{"compound": "Ge2VO6", "space_group": "P42/mnm", "system": "bands: r2scan, kelvin: 600", "method": "r²SCAN+DMFT on the frontier bands at 600 K, paramagnetic", "E_g from paramagnetic frontier-band DMFT [eV]": 2.6, "long-lived local moment along one axis from paramagnetic DMFT on the frontier bands [Bohr magnetons]": 1}